Relaxed structures from a DFT study of Si on Sb's site at the Sb core of the 90° Shockley partial in GaSb (F-43m)

They can include metastable forms and reference structures, such as a clean host or a free molecule. Learned potentials proposed many of the starting structures, and made any amorphous part.

The defect in the dipole's cell (Ga288Sb287Si, charge -1), relaxed in r2SCAN:
576
Lattice="21.2393 -21.3152 0.0118 23.7565 21.3152 -0.032 0 0 17.3492" pbc="T T T"
Sb 22.119 -18.209 0.012
Ga 24.595 -17.31 0.011
Sb 24.489 -14.653 0.008
Sb 16.973 -14.638 0.01
Ga 19.483 -13.749 0.013
Ga 26.956 -13.719 0.002
Sb 11.874 -11.096 0.018
Sb 19.443 -11.086 0.01
Sb 26.922 -11.077 -0.001
Ga 21.953 -10.204 0.006
Sb 29.429 -7.563 -0.005
Sb 21.984 -7.543 0.007
Ga 24.492 -6.652 0.002
Ga 31.922 -6.704 0.016
Ga 9.296 -6.624 0.017
Ga 16.98 -6.644 0
Sb 31.968 -4.053 0.016
Sb 9.209 -3.958 0.018
Sb 24.611 -3.99 0.002
Ga 4.145 -3.107 0.016
Ga 19.655 -3.103 0
Ga 27.121 -3.089 -0.008
Sb 20.011 -0.456 0.001
Ga 1.227 0.446 0.034
Sb 22.853 3.111 -0.005
Sb 38.351 3.06 0.005
Sb 15.518 3.234 -0.002
Ga 25.378 4.021 -0.006
Ga 40.847 4.017 -0.01
Ga 17.997 4.057 -0.001
Sb 33.093 6.605 0.021
Sb 18.071 6.689 0.002
Sb 25.495 6.675 -0.007
Ga 28.018 7.55 0.001
Ga 35.623 7.523 -0.006
Ga 20.558 7.564 -0.01
Sb 20.582 10.21 -0.003
Sb 28.055 10.212 -0.006
Ga 15.624 11.04 0.019
Ga 30.571 11.094 0.01
Sb 23.025 13.756 -0.014
Sb 30.549 13.764 -0.007
Ga 18.064 14.565 -0.019
Ga 25.517 14.647 -0.019
Sb 25.408 17.307 -0.021
Ga 20.411 18.169 -0.022
Sb 3.77 -0.45 0.099
Ga 8.598 0.427 0.077
Ga 33.071 3.912 0.068
Sb 15.591 13.677 0.065
Ga 34.469 -3.265 0.188
Ga 14.949 0.675 0.341
Sb 34.987 -0.685 0.695
Ga 12.659 0.661 1.338
Sb 37.626 -0.66 1.919
Sb 13.226 -3.86 2.002
Sb 11.878 3.153 2.022
Sb 30.633 -11.099 2.143
Ga 13.169 -6.549 2.094
Ga 15.856 -3.044 2.142
Sb 31.102 -0.496 2.121
Ga 26.279 0.469 2.093
Ga 42.512 0.465 2.139
Ga 7.03 4.053 2.121
Ga 14.289 4.147 2.132
Ga 9.419 7.588 2.095
Ga 24.123 18.187 2.148
Sb 18.388 -18.197 2.179
Ga 20.878 -17.295 2.182
Sb 20.752 -14.642 2.177
Sb 28.191 -14.622 2.152
Ga 15.655 -13.795 2.18
Ga 23.245 -13.755 2.173
Sb 15.647 -11.106 2.171
Sb 23.202 -11.099 2.17
Ga 33.136 -10.291 2.159
Ga 10.615 -10.164 2.193
Ga 18.172 -10.207 2.181
Ga 25.692 -10.202 2.171
Sb 33.119 -7.664 2.165
Sb 10.63 -7.465 2.18
Sb 18.21 -7.533 2.187
Sb 25.716 -7.549 2.169
Ga 20.739 -6.655 2.178
Ga 28.21 -6.669 2.161
Sb 5.452 -3.972 2.195
Sb 20.865 -3.992 2.184
Sb 28.302 -4.012 2.162
Ga 38.01 -3.276 2.168
Ga 30.798 -3.154 2.187
Ga 23.392 -3.087 2.168
Ga 7.959 -3.024 2.231
Sb 16.413 -0.429 2.243
Sb 23.728 -0.438 2.151
Ga 5.081 0.455 2.25
Ga 18.905 0.451 2.202
Sb 4.594 3.1 2.169
Sb 19.149 3.105 2.172
Sb 26.634 3.114 2.152
Ga 36.934 3.859 2.167
Ga 21.646 4.007 2.169
Ga 29.205 3.972 2.16
Sb 29.292 6.644 2.161
Sb 36.882 6.569 2.156
Sb 21.764 6.661 2.166
Sb 14.356 6.756 2.168
Ga 31.836 7.505 2.205
Ga 16.853 7.559 2.174
Ga 24.264 7.566 2.166
Sb 16.864 10.191 2.188
Sb 24.3 10.224 2.165
Sb 31.862 10.2 2.178
Ga 19.342 11.081 2.17
Ga 26.806 11.11 2.165
Sb 19.297 13.728 2.169
Sb 26.784 13.775 2.161
Ga 21.773 14.625 2.16
Ga 29.29 14.677 2.167
Sb 21.655 17.28 2.15
Sb 23.774 20.847 2.159
Ga 35.596 -6.821 2.276
Sb 34.286 3.01 2.291
Sb 35.565 -4.189 2.376
Sb 7.673 -0.359 2.415
Ga 33.549 0.443 2.61
Sb 12.668 -0.381 3.87
Ga 12.076 -2.975 4.226
Sb 41.23 -0.473 4.247
Ga 38.657 0.447 4.202
Ga 29.872 0.452 4.243
Ga 10.673 4.106 4.221
Sb 10.659 6.735 4.249
Sb 22.128 -18.205 4.35
Sb 16.969 -14.652 4.342
Sb 24.482 -14.656 4.343
Ga 19.481 -13.761 4.343
Ga 26.96 -13.767 4.336
Sb 19.446 -11.099 4.341
Sb 26.909 -11.121 4.334
Ga 29.392 -10.253 4.318
Ga 14.387 -10.159 4.331
Ga 21.955 -10.214 4.339
Sb 21.989 -7.554 4.339
Sb 29.383 -7.62 4.328
Sb 14.407 -7.464 4.303
Ga 31.885 -6.851 4.332
Ga 24.492 -6.653 4.336
Sb 31.883 -4.234 4.33
Sb 24.609 -3.996 4.332
Ga 19.621 -3.081 4.349
Ga 27.113 -3.099 4.329
Sb 27.381 -0.444 4.306
Ga 1.246 0.455 4.329
Sb 15.437 3.1 4.276
Sb 22.867 3.112 4.335
Sb 38.319 3.093 4.32
Sb 8.206 3.227 4.324
Ga 17.924 3.986 4.335
Ga 25.394 4.017 4.326
Ga 40.843 4.003 4.307
Sb 18.04 6.639 4.342
Sb 25.511 6.678 4.332
Ga 20.532 7.532 4.34
Ga 35.624 7.508 4.336
Ga 13.133 7.598 4.335
Ga 28.035 7.564 4.327
Sb 13.129 10.221 4.342
Sb 20.568 10.183 4.337
Sb 28.081 10.236 4.332
Ga 30.602 11.14 4.339
Sb 23.013 13.741 4.334
Sb 30.614 13.83 4.33
Ga 25.503 14.632 4.333
Sb 25.384 17.29 4.32
Ga 20.418 18.187 4.32
Ga 24.603 -17.305 4.351
Sb 11.874 -11.107 4.357
Ga 16.954 -6.606 4.353
Ga 9.38 -6.502 4.358
Sb 39.222 -4.078 4.363
Sb 17.046 -3.934 4.363
Sb 9.409 -3.79 4.36
Ga 4.111 -3.122 4.352
Sb 3.755 -0.461 4.351
Sb 19.99 -0.435 4.423
Ga 15.153 0.429 4.391
Ga 22.54 0.463 4.36
Sb 30.431 3.067 4.359
Sb 33.088 6.594 4.407
Ga 15.635 11.026 4.372
Ga 23.058 11.083 4.357
Sb 15.611 13.654 4.408
Ga 18.064 14.588 4.351
Ga 34.294 -3.292 4.541
Ga 33.054 3.899 4.467
Ga 8.788 0.658 4.69
Sb 33.803 -0.697 5.066
Ga 11.07 0.649 5.693
Sb 31.152 -0.669 6.262
Sb 37.667 -0.508 6.434
Ga 42.493 0.452 6.421
Sb 11.819 3.138 6.369
Ga 9.43 7.572 6.439
Sb 18.36 -18.207 6.513
Ga 20.858 -17.309 6.516
Sb 20.74 -14.651 6.517
Sb 28.189 -14.614 6.52
Ga 23.236 -13.767 6.514
Ga 15.702 -13.743 6.51
Sb 15.672 -11.071 6.495
Sb 23.19 -11.11 6.512
Sb 30.635 -11.105 6.484
Ga 33.123 -10.255 6.52
Ga 10.607 -10.17 6.526
Ga 18.194 -10.195 6.508
Ga 25.681 -10.219 6.501
Sb 25.698 -7.569 6.506
Sb 33.113 -7.628 6.529
Sb 10.627 -7.473 6.524
Sb 18.229 -7.532 6.503
Ga 20.754 -6.654 6.506
Ga 28.192 -6.708 6.5
Ga 13.163 -6.554 6.494
Sb 28.254 -4.064 6.503
Sb 5.424 -4.009 6.511
Sb 20.879 -3.996 6.502
Sb 13.214 -3.862 6.482
Ga 30.744 -3.271 6.479
Ga 37.968 -3.175 6.511
Ga 7.917 -3.054 6.507
Ga 23.406 -3.092 6.503
Sb 23.752 -0.444 6.517
Ga 26.258 0.495 6.498
Sb 4.595 3.112 6.51
Sb 19.127 3.096 6.508
Sb 26.609 3.14 6.514
Ga 14.305 4.003 6.463
Ga 21.638 4.002 6.501
Ga 29.163 4.014 6.497
Ga 37.04 3.988 6.526
Ga 7.041 4.065 6.52
Sb 14.334 6.653 6.484
Sb 21.763 6.659 6.511
Sb 29.273 6.675 6.51
Sb 36.949 6.657 6.503
Ga 16.822 7.524 6.514
Ga 31.809 7.546 6.542
Ga 24.271 7.562 6.509
Sb 16.863 10.165 6.538
Sb 24.284 10.217 6.548
Sb 31.842 10.226 6.525
Ga 19.356 11.048 6.525
Ga 26.795 11.078 6.509
Sb 19.308 13.695 6.504
Sb 26.767 13.746 6.502
Ga 21.78 14.614 6.519
Ga 29.268 14.644 6.494
Sb 21.661 17.281 6.495
Ga 24.128 18.199 6.491
Sb 23.799 20.863 6.464
Ga 35.603 -6.808 6.581
Sb 35.57 -4.176 6.648
Ga 15.808 -3.003 6.555
Sb 7.333 -0.437 6.612
Ga 4.853 0.449 6.558
Ga 18.677 0.457 6.582
Sb 34.52 3.061 6.636
Sb 16.073 -0.344 6.738
Ga 35.24 0.489 6.944
Sb 11.069 -0.414 8.203
Ga 30.136 0.456 8.544
Sb 14.442 -7.515 8.64
Ga 11.705 -3.007 8.552
Sb 41.386 -0.472 8.626
Sb 27.55 -0.449 8.596
Ga 38.904 0.433 8.554
Sb 30.468 3.097 8.637
Ga 10.685 4.084 8.557
Sb 10.649 6.712 8.606
Ga 13.134 7.553 8.648
Sb 22.119 -18.208 8.687
Ga 24.595 -17.31 8.686
Sb 24.489 -14.652 8.682
Sb 16.973 -14.637 8.685
Ga 19.483 -13.748 8.687
Ga 26.956 -13.719 8.676
Sb 11.875 -11.096 8.696
Sb 19.444 -11.086 8.684
Sb 26.922 -11.077 8.674
Ga 14.4 -10.193 8.668
Ga 21.954 -10.203 8.681
Ga 29.415 -10.21 8.653
Sb 29.429 -7.564 8.669
Sb 21.985 -7.543 8.682
Ga 24.493 -6.652 8.677
Ga 31.922 -6.704 8.691
Ga 9.291 -6.626 8.693
Ga 16.981 -6.643 8.675
Sb 31.968 -4.053 8.69
Sb 39.212 -4.108 8.655
Sb 9.206 -3.961 8.694
Sb 17.104 -3.982 8.669
Sb 24.611 -3.991 8.677
Ga 4.141 -3.11 8.694
Ga 19.655 -3.101 8.675
Ga 27.122 -3.091 8.669
Sb 20.012 -0.454 8.677
Ga 1.226 0.447 8.71
Ga 22.524 0.471 8.66
Sb 8.268 3.104 8.658
Sb 22.855 3.116 8.675
Sb 38.35 3.062 8.68
Sb 15.519 3.234 8.674
Ga 33.069 3.913 8.743
Ga 40.846 4.018 8.664
Ga 17.998 4.06 8.678
Ga 25.371 4.05 8.681
Sb 33.091 6.606 8.699
Sb 18.075 6.691 8.681
Sb 25.474 6.706 8.711
Ga 35.622 7.523 8.669
Ga 20.559 7.577 8.689
Ga 28 7.562 8.673
Sb 13.131 10.18 8.657
Sb 20.63 10.219 8.689
Sb 28.019 10.221 8.711
Ga 15.618 11.04 8.701
Ga 30.541 11.09 8.696
Sb 15.591 13.678 8.742
Sb 23.033 13.707 8.68
Sb 30.544 13.761 8.673
Ga 18.066 14.564 8.666
Ga 25.505 14.643 8.679
Sb 25.406 17.303 8.657
Ga 20.409 18.175 8.66
Sb 3.768 -0.452 8.773
Ga 8.596 0.425 8.753
Ga 34.469 -3.265 8.863
Ga 23.168 11.031 8.852
Ga 14.949 0.676 9.016
Sb 34.986 -0.684 9.369
Ga 12.659 0.66 10.012
Sb 37.625 -0.659 10.594
Sb 13.226 -3.86 10.677
Sb 11.878 3.152 10.696
Sb 28.19 -14.624 10.827
Ga 23.246 -13.755 10.848
Sb 15.649 -11.105 10.846
Sb 23.202 -11.099 10.845
Sb 30.629 -11.1 10.818
Ga 33.131 -10.291 10.833
Ga 25.692 -10.202 10.846
Sb 33.118 -7.664 10.839
Sb 25.716 -7.549 10.844
Ga 28.211 -6.671 10.836
Ga 13.168 -6.549 10.769
Sb 28.303 -4.014 10.837
Ga 38.009 -3.275 10.842
Ga 23.393 -3.086 10.842
Ga 15.857 -3.04 10.816
Sb 31.103 -0.496 10.796
Sb 23.728 -0.437 10.826
Ga 26.278 0.474 10.768
Ga 42.512 0.47 10.814
Sb 4.593 3.098 10.844
Sb 19.161 3.116 10.847
Sb 26.631 3.119 10.827
Ga 36.933 3.859 10.842
Ga 21.656 4.04 10.844
Ga 29.201 3.981 10.835
Ga 7.029 4.052 10.795
Ga 14.288 4.147 10.807
Sb 36.882 6.569 10.831
Sb 21.812 6.692 10.841
Sb 29.28 6.653 10.836
Sb 14.355 6.756 10.842
Ga 9.418 7.588 10.77
Ga 16.851 7.56 10.849
Ga 24.263 7.797 10.841
Si 24.303 10.223 10.84
Ga 26.59 11.036 10.84
Ga 19.351 11.068 10.845
Sb 19.306 13.721 10.844
Sb 26.767 13.723 10.835
Ga 21.786 14.623 10.835
Ga 29.263 14.657 10.842
Sb 21.655 17.277 10.825
Ga 24.12 18.189 10.822
Sb 23.772 20.85 10.834
Sb 18.387 -18.193 10.853
Ga 20.878 -17.293 10.857
Sb 20.752 -14.64 10.851
Ga 15.655 -13.795 10.854
Ga 10.61 -10.165 10.868
Ga 18.174 -10.206 10.855
Sb 10.629 -7.466 10.855
Sb 18.211 -7.532 10.861
Ga 20.74 -6.654 10.852
Sb 5.444 -3.986 10.87
Sb 20.865 -3.99 10.858
Ga 30.799 -3.155 10.861
Ga 7.95 -3.032 10.906
Sb 16.416 -0.425 10.918
Ga 5.079 0.453 10.924
Ga 18.908 0.46 10.877
Ga 31.825 7.506 10.88
Sb 16.866 10.191 10.863
Sb 31.855 10.201 10.853
Ga 35.594 -6.821 10.951
Sb 34.286 3.01 10.966
Sb 35.564 -4.189 11.051
Sb 7.669 -0.365 11.089
Ga 33.55 0.444 11.285
Sb 12.669 -0.381 12.545
Ga 23.156 11.016 12.822
Ga 12.074 -2.976 12.9
Sb 41.228 -0.469 12.919
Ga 38.655 0.449 12.876
Ga 29.872 0.453 12.916
Ga 10.672 4.105 12.895
Sb 10.657 6.734 12.924
Sb 22.127 -18.204 13.024
Ga 24.603 -17.305 13.025
Sb 16.97 -14.651 13.017
Sb 24.482 -14.656 13.017
Ga 19.482 -13.76 13.018
Ga 26.96 -13.767 13.01
Sb 11.875 -11.107 13.028
Sb 19.447 -11.099 13.016
Sb 26.908 -11.121 13.01
Ga 29.391 -10.253 12.994
Ga 14.388 -10.159 13.004
Ga 21.956 -10.213 13.014
Sb 21.989 -7.554 13.013
Sb 29.383 -7.62 13.004
Sb 14.407 -7.464 12.977
Ga 31.884 -6.852 13.008
Ga 24.492 -6.653 13.01
Ga 16.954 -6.605 13.027
Ga 9.375 -6.504 13.031
Sb 31.883 -4.234 13.005
Sb 39.222 -4.079 13.036
Sb 24.609 -3.997 13.005
Sb 17.046 -3.932 13.037
Sb 9.407 -3.793 13.033
Ga 4.108 -3.124 13.024
Ga 19.621 -3.078 13.023
Ga 27.114 -3.101 13.002
Sb 3.754 -0.462 13.026
Sb 27.383 -0.446 12.977
Ga 1.246 0.457 13.002
Ga 22.54 0.468 13.032
Sb 15.439 3.101 12.95
Sb 22.869 3.117 13.005
Sb 30.431 3.068 13.03
Sb 38.319 3.094 12.995
Sb 8.205 3.224 12.997
Ga 17.925 3.99 13.006
Ga 25.388 4.046 12.988
Ga 40.842 4.004 12.982
Sb 18.045 6.641 13.013
Sb 25.491 6.709 12.963
Ga 20.533 7.545 12.989
Ga 35.623 7.507 13.01
Ga 13.13 7.598 13.009
Ga 28.017 7.577 13.003
Sb 13.125 10.22 13.015
Sb 20.617 10.192 12.994
Sb 28.044 10.246 12.963
Ga 15.629 11.026 13.039
Ga 30.572 11.136 13.002
Sb 23.02 13.693 12.99
Sb 30.609 13.827 12.999
Ga 18.066 14.586 13.016
Ga 25.491 14.628 12.984
Sb 25.382 17.287 12.992
Ga 20.416 18.192 12.987
Sb 19.991 -0.433 13.097
Ga 15.154 0.431 13.065
Ga 33.052 3.899 13.141
Sb 33.085 6.595 13.079
Sb 15.611 13.654 13.081
Ga 34.294 -3.291 13.216
Ga 8.787 0.656 13.363
Sb 33.803 -0.697 13.741
Ga 11.07 0.648 14.366
Sb 31.151 -0.669 14.936
Sb 11.819 3.138 15.043
Sb 37.667 -0.508 15.108
Ga 42.492 0.452 15.094
Ga 14.305 4.003 15.135
Ga 9.43 7.572 15.113
Sb 24.284 10.218 15.124
Ga 21.78 14.615 15.148
Sb 23.799 20.864 15.137
Sb 18.36 -18.207 15.188
Ga 20.858 -17.309 15.191
Sb 20.74 -14.651 15.192
Sb 28.189 -14.614 15.195
Ga 23.236 -13.767 15.189
Ga 15.702 -13.743 15.185
Sb 15.672 -11.071 15.168
Sb 23.19 -11.11 15.187
Sb 30.634 -11.105 15.16
Ga 33.123 -10.255 15.195
Ga 10.608 -10.17 15.194
Ga 18.194 -10.195 15.182
Ga 25.681 -10.219 15.177
Sb 25.698 -7.569 15.18
Sb 33.113 -7.628 15.204
Sb 10.627 -7.473 15.196
Sb 18.229 -7.532 15.177
Ga 20.754 -6.654 15.18
Ga 28.192 -6.708 15.175
Ga 13.163 -6.554 15.167
Sb 28.254 -4.064 15.178
Sb 5.424 -4.009 15.182
Sb 20.879 -3.996 15.175
Sb 13.214 -3.862 15.156
Ga 30.744 -3.27 15.154
Ga 37.968 -3.175 15.183
Ga 7.917 -3.054 15.181
Ga 23.406 -3.092 15.176
Ga 15.809 -3.003 15.229
Sb 23.753 -0.444 15.188
Ga 4.853 0.449 15.231
Ga 26.258 0.495 15.164
Sb 4.595 3.112 15.184
Sb 19.127 3.096 15.18
Sb 26.61 3.14 15.168
Ga 21.638 4.002 15.17
Ga 29.163 4.015 15.169
Ga 37.039 3.988 15.202
Ga 7.041 4.065 15.194
Sb 14.334 6.653 15.156
Sb 21.763 6.659 15.165
Sb 29.272 6.675 15.174
Sb 36.948 6.657 15.176
Ga 16.822 7.524 15.18
Ga 31.808 7.546 15.215
Ga 24.271 7.562 15.158
Sb 16.864 10.165 15.2
Sb 31.842 10.227 15.18
Ga 19.356 11.048 15.154
Ga 26.795 11.078 15.159
Sb 19.308 13.695 15.171
Sb 26.767 13.746 15.157
Ga 29.268 14.644 15.162
Sb 21.661 17.281 15.156
Ga 24.128 18.199 15.158
Ga 35.603 -6.808 15.253
Sb 35.57 -4.176 15.323
Sb 7.333 -0.437 15.287
Ga 18.677 0.457 15.256
Sb 34.52 3.061 15.31
Sb 16.073 -0.344 15.412
Ga 35.24 0.489 15.62
Sb 11.07 -0.413 16.876
Ga 11.707 -3.006 17.226
Ga 38.905 0.431 17.228
Ga 30.136 0.454 17.218
Ga 10.686 4.086 17.231
Ga 14.399 -10.193 17.341
Ga 29.416 -10.209 17.329
Sb 14.441 -7.515 17.313
Sb 39.212 -4.108 17.328
Sb 17.104 -3.983 17.343
Sb 41.388 -0.476 17.299
Sb 27.548 -0.447 17.267
Ga 22.524 0.465 17.332
Sb 8.268 3.107 17.332
Sb 30.469 3.096 17.308
Sb 10.65 6.713 17.281
Ga 13.136 7.553 17.321
Sb 13.135 10.18 17.329
Ga 23.074 11.098 17.319
